According to r2SCAN+rVV10, polar orthorhombic (Pca21) Hf0.5Zr0.5O2 with Ba on 3.12% of the cation sites and W on 3.12% of the cation sites (stress-free, one quasi-random Hf15Zr15BaWO64 cell) has a mean static dielectric constant at fixed strain of 25.1, a static dielectric tensor component ε11 at fixed strain, with 1 along the long axis a of 21.6, an ε22(0), electronic plus ionic, at fixed strain of 27.4 and an ε33^S (static, polar axis c) of 26.2. At the HSE06 level, polar orthorhombic (Pca21) Hf0.5Zr0.5O2 with Pr on 12.5% of the cation sites and compensating vacancies on 3.12% of the O sites (stress-free, one quasi-random Hf14Zr14Pr4O62 cell) shows a mean static dielectric constant at fixed strain of 24.6, a static dielectric tensor component ε11 at fixed strain, with 1 along the long axis a of 21.0, an ε22(0), electronic plus ionic, at fixed strain of 25.1 and an ε33^S (static, polar axis c) of 27.9. At the PBEsol level, monoclinic (P21/c) ZrO2 with Sn on 6.25% of the cation sites (clamped to the polar phase's (111) plane at +2% biaxial strain, in its own lowest orientation, one quasi-random Zr30Sn2O64 cell) (remark: not checked against measurements) shows a mean static dielectric constant at fixed strain of 21.8, an ε⊥ at constant strain (long axis ≈55°, twofold axis ≈55° to the film normal, normal within the obtuse monoclinic angle) of 22.3, an ε∞ (mean) of 5.46, a smallest principal component of the clamped static dielectric tensor of 18.3, an intermediate principal static dielectric constant at constant strain of 22.9 and a maximum principal value of the clamped static dielectric tensor (constant strain) of 24.1. At the PBEsol level, Hf0.5Zr0.5O2 in the monoclinic P21/c phase, La substituting on 12.5% of cation sites and F on 6.25% of anion sites (stress-free, one quasi-random Hf14Zr14La4O60F4 cell) shows a mean static dielectric constant at fixed strain of 20.5, a smallest principal component of the clamped static dielectric tensor of 18.3, an intermediate principal static dielectric constant at constant strain of 20.2 and a maximum principal value of the clamped static dielectric tensor (constant strain) of 23.0. According to LDA, polar orthorhombic (Pca21) Hf0.25Zr0.75O2 with La on 6.25% of the cation sites and compensating vacancies on 1.56% of the O sites (stress-free, one quasi-random Zr23Hf7La2O63 cell) has a mean static dielectric constant at fixed strain of 24.7, a static dielectric tensor component ε11 at fixed strain, with 1 along the long axis a of 21.6, an ε22(0), electronic plus ionic, at fixed strain of 26.0 and an ε33^S (static, polar axis c) of 26.4. According to LDA, t-phase Hf0.5Zr0.5O2 (P42/nmc) doped with 6.25% Y (cation-site basis) and 3.12% H (anion-site basis) (stress-free, one quasi-random Hf15Zr15Y2O62H2 cell) (remark: the same calculation in r2SCAN+rVV10 missed its lab check; functionals disagree widely) has a mean static dielectric constant at fixed strain of 40.1, a smallest principal component of the clamped static dielectric tensor of 21.6, an intermediate principal static dielectric constant at constant strain of 45.3 and a maximum principal value of the clamped static dielectric tensor (constant strain) of 53.4. According to r2SCAN, Si/Ce co-doped tetragonal ZrO2 (P42/nmc) with 3.12% Si and 3.12% Ce on the cation sites (stress-free, one quasi-random Zr30SiCeO64 cell) (remark: the same calculation in r2SCAN+rVV10 missed its lab check) has a mean static dielectric constant at fixed strain of 48.1, a smallest principal component of the clamped static dielectric tensor of 20.2, an intermediate principal static dielectric constant at constant strain of 60.8 and a maximum principal value of the clamped static dielectric tensor (constant strain) of 63.2. According to PBEsol, ZrO2 in the tetragonal P42/nmc structure with Sc replacing 12.5% of the cations, charge-balanced by vacancies on 3.12% of the O sites (clamped to the polar phase's (111) plane at 0% biaxial strain, in its own lowest orientation, one quasi-random Zr28Sc4O62 cell) (remark: the same calculation in r2SCAN+rVV10 missed its lab check) has a mean static dielectric constant at fixed strain of 43.9, a static permittivity normal to the film at fixed strain, with its fourfold axis at about 55° to the film's normal of 39.2, a smallest principal component of the clamped static dielectric tensor of 22.5, an intermediate principal static dielectric constant at constant strain of 50.8 and a maximum principal value of the clamped static dielectric tensor (constant strain) of 58.5. According to LDA, (Pb, Ta) co-doped rutile TiO2 with 1 Pb and 2 Ta on Ti sites in 16 formula units (lowest arrangement found, stress-free, space group P1, the ideal rutile cell's axes a ≤ b, single domain at 0 K and fixed strain) (remark: the same calculation in r2SCAN+rVV10 missed its lab check; the rutile cell can't hold a distortion that may lower it; the cell is polar, so this may be a frozen ferroelectric's response; the gap is narrow, which makes responses unsure; undoped rutile TiO2 comes out much too soft) has a mean static relative permittivity of 343, a static dielectric tensor component εaa of 290, a static permittivity in the b direction of 358 and an εc(0) of 380. According to LDA, Hf0.5Zr0.5O2 in the monoclinic P21/c phase, La substituting on 6.25% of cation sites and H on 3.12% of anion sites (stress-free, one quasi-random Hf15Zr15La2O62H2 cell) has a mean static dielectric constant at fixed strain of 19.0, a smallest principal component of the clamped static dielectric tensor of 15.8, an intermediate principal static dielectric constant at constant strain of 19.8 and a maximum principal value of the clamped static dielectric tensor (constant strain) of 21.5. At the r2SCAN+rVV10 with PBEsol's Born charges and ε∞ level, the 8-formula-unit CaTiO3 perovskite supercell with 4 La substituted for Ca and 4 Sc for Ti (one quasi-random cell, stress-free, space group P1, pseudocubic axes a ≤ b ≤ c, single domain at 0 K and fixed strain) (remark: this method missed its lab check; the perovskite cell's tilts and polarity may come from its cation order; functionals disagree over twofold along one direction; the cell is polar, so this may be a frozen ferroelectric's response; r2SCAN+rVV10 overestimates undoped CaTiO3's permittivity) shows a mean static relative permittivity of 89.7, a static dielectric tensor component εaa of 66.9, a static permittivity in the b direction of 43.8 and an εc(0) of 158. According to LDA, t-phase Hf0.5Zr0.5O2 (P42/nmc) doped with 12.5% Gd (cation-site basis) and 6.25% F (anion-site basis) (stress-free, one quasi-random Hf14Zr14Gd4O60F4 cell) (remark: the same calculation in r2SCAN+rVV10 missed its lab check) has a mean static dielectric constant at fixed strain of 35.8, a smallest principal component of the clamped static dielectric tensor of 24.1, an intermediate principal static dielectric constant at constant strain of 39.6 and a maximum principal value of the clamped static dielectric tensor (constant strain) of 43.7. According to PBEsol, CaO in the rock-salt structure with Sr occupying 2 of the 16 Ca sites in the cell (one quasi-random cell, stress-free, space group Fmmm, pseudocubic axes a ≤ b ≤ c, single domain at 0 K and fixed strain) (remark: the same calculation in r2SCAN+rVV10 missed its lab check) has a mean static relative permittivity of 17.1, a static dielectric tensor component εaa of 17.1, a static permittivity in the b direction of 17.1 and an εc(0) of 17.3. At the r2SCAN level, Sc/V co-substituted Pca2₁ Hf0.5Zr0.5O2 (Sc on 9.38% of cation sites, V on 9.38% of cation sites) (stress-free, one quasi-random Hf13Zr13Sc3V3O64 cell) shows a mean static dielectric constant at fixed strain of 30.1, a static dielectric tensor component ε11 at fixed strain, with 1 along the long axis a of 26.5, an ε22(0), electronic plus ionic, at fixed strain of 31.4 and an ε33^S (static, polar axis c) of 32.4. At the LDA level, Hf0.5Zr0.5O2:Eu (Pca2₁, 12.5% cation-site substitution, 3.12% of O sites vacant for charge balance) (stress-free, one quasi-random Hf14Zr14Eu4O62 cell) shows a mean static dielectric constant at fixed strain of 24.7, a static dielectric tensor component ε11 at fixed strain, with 1 along the long axis a of 21.2, an ε22(0), electronic plus ionic, at fixed strain of 25.1 and an ε33^S (static, polar axis c) of 27.8. At the r2SCAN+rVV10 level, Hf0.5Zr0.5O2 in the tetragonal P42/nmc structure with K replacing 6.25% of the cations, charge-balanced by vacancies on 4.69% of the O sites (stress-free, one quasi-random Hf15Zr15K2O61 cell) (remark: this method missed its lab check; the tetragonal cell is distorted, and is tetragonal only on average) shows a mean static dielectric constant at fixed strain of 30.3, a smallest principal component of the clamped static dielectric tensor of 23.4, an intermediate principal static dielectric constant at constant strain of 28.1 and a maximum principal value of the clamped static dielectric tensor (constant strain) of 39.5.